formula, case, theory, remark, length of the breaking Ni-O bond in the transition state [angstrom], O-H bond length in the transition state (forming bond) [angstrom], "transition-state imaginary-mode wavenumber with immobile slab atoms, sign dropped [cm⁻¹]", q_Bader(ads) at the TS [e], ΔZPE‡ (forward) [eV]
reaction Ni(acac)* + H* → Ni* + Hacac* on Ni(111), "Hacac: acetylacetone (enol), acac: acetylacetonate", rev-vdW-DF2, "the saddle is only one stage's, and another may be higher; DFT didn't follow the whole path", 2.44, 0.98, 53, -0.42, 0.05